## amorphous form of Ga$_2$O$_3$, O atom (bonded to 3 Ga; 3.24 Å from the defect) at an O vacancy (charge 0; the missing O was bonded to 3 Ga; nearest metals Ga at 1.4 Å, Ga at 1.5 Å, Ga at 2.3 Å, Ga at 3.3 Å and Ga at 3.3 Å)
HSE06 on r²SCAN geometries results
remark: such values missed their lab check; a learned potential made the glass
¹⁷O NMR quadrupolar coupling parameter C_Q: 5.61 MHz

## amorphous gallium zinc oxide with an atomic Ga:Zn ratio of 5:1, O atom (bonded to 2 Ga and 1 Zn; 3.01 Å from the defect) at an O vacancy with one H 2.4 Å away (charge -1; as H on metal; the missing O was bonded to 3 Ga; the metals nearest to the vacant site are Ga at 1.5 Å, Ga at 1.7 Å, Ga at 2.1 Å, Ga at 3.1 Å and Zn at 3.4 Å)
LAK on r²SCAN geometries results
remark: such values missed their lab check; a learned potential made the glass; metals trap two of the electrons; the sign means little, as η is near 1
¹⁷O NMR quadrupolar coupling parameter C_Q: 4.71 MHz

## amorphous In-Zn oxide (In:Zn = 2:1), O atom (bonded to 4 In; 3.16 Å from the defect) at interstitial H (charge +1; as a hydroxyl; nearest metals Zn at 2.4 Å, Zn at 2.6 Å, In at 2.7 Å, In at 2.9 Å and In at 2.9 Å)
r2SCAN meta-GGA results
remark: such values missed their lab check; a learned potential made the glass
¹⁷O NMR quadrupolar coupling parameter C_Q: -2.83 MHz
asymmetry parameter η of the electric field gradient tensor: 0.62

## InGaZnO$_4$ in a low-density amorphous state at 5.24 g/cm³, O atom (bonded to 2 Ga and 1 Zn; 3.45 Å from the defect) at interstitial H (charge +1; as a hydroxyl; nearest metals Zn at 2.5 Å, In at 2.7 Å, Zn at 3.0 Å, Zn at 3.1 Å and Ga at 3.4 Å)
LAK on r²SCAN geometries results
remark: such values missed their lab check; a learned potential made the glass; includes a lasting rearrangement of the glass; the sign means little, as η is near 1
¹⁷O NMR quadrupolar coupling parameter C_Q: -4.62 MHz

## a-In–Ga–Zn–O with cation ratio In:Ga:Zn = 10:1:1, O atom (bonded to 2 In and 1 Ga; 2.99 Å from the defect) at interstitial H (charge -1; as a hydroxyl; nearest metals In at 2.4 Å, In at 2.5 Å, In at 2.7 Å, In at 2.9 Å and Ga at 3.2 Å)
LAK on r²SCAN geometries results
remark: such values missed their lab check; a learned potential made the glass; it may ionize in a larger cell; metals trap two of the electrons, and in HSE06 such forms are almost never as stable as charge +1; includes a lasting rearrangement of the glass
¹⁷O NMR quadrupolar coupling parameter C_Q: 4.59 MHz

## amorphous indium zinc oxide with an atomic In:Zn ratio of 1:3, O atom (bonded to 2 In and 2 Zn; 2.91 Å from the defect) at an O vacancy holding one H (charge +1; as H on metal; the missing O was bonded to 1 In and 3 Zn; nearest metals Zn at 1.7 Å, Zn at 2.2 Å, In at 2.2 Å, Zn at 2.5 Å and Zn at 3.2 Å)
HSE06 on r²SCAN geometries results
remark: such values missed their lab check; a learned potential made the glass
¹⁷O NMR quadrupolar coupling parameter C_Q: 2.46 MHz

## amorphous Ga-Zn oxide (Ga:Zn = 2:1), O atom (neighbours Ga at 1.83 Å (which has 4 O), Ga at 1.93 Å (4 O), Ga at 2.11 Å (5 O); 1.51 Å from the defect) at an O vacancy (charge +2; the missing O was bonded to 3 Ga; nearest metals Ga at 1.9 Å, Ga at 1.9 Å, Ga at 2.1 Å, Ga at 3.2 Å and Zn at 3.5 Å)
r2SCAN meta-GGA results
remark: such values missed their lab check; a learned potential made the glass; includes a lasting rearrangement of the glass
¹⁷O NMR quadrupolar coupling parameter C_Q: 5.51 MHz
asymmetry parameter η of the electric field gradient tensor: 0.35

## a-In–Ga–Zn–O with cation ratio In:Ga:Zn = 1:4:1, O atom (bonded to 1 In and 2 Ga; 3.10 Å from the defect) at an O vacancy (charge +2; the missing O was bonded to 2 Ga and 1 Zn; nearest metals Zn at 2.0 Å, Ga at 2.3 Å, Ga at 2.6 Å, In at 3.0 Å and Ga at 3.7 Å)
LAK on r²SCAN geometries results
remark: such values missed their lab check; a learned potential made the glass; includes a lasting rearrangement of the glass
¹⁷O NMR quadrupolar coupling parameter C_Q: 5.91 MHz